First-principles data

compound  symmetry  case  method  remark  result
Ni2 Si2 Zr1  I4/mmm  -  r2SCAN + SOC + Boltzmann transport  the same calculation in r2SCAN missed its lab check  ρ_ph along the a axis at 373 K 20.8 micro-ohm cm; c-axis phonon-limited resistivity at 373 K 11.3 micro-ohm cm; orientationally averaged phonon-limited resistivity at 373 K 16.2 micro-ohm cm
pristine Mo(110)  -  reaction Mo(PhEt)2 → Mo(PhEt)* + PhEt* (Mo(PhEt)2 = bis(ethylbenzene)molybdenum), A = 1.12 nm² per cell  optB88-vdW//r2SCAN+rVV10  not checked against measurements; a structure isn't fully relaxed  energy change of reaction from isolated reactants to adsorbed products -4.61 eV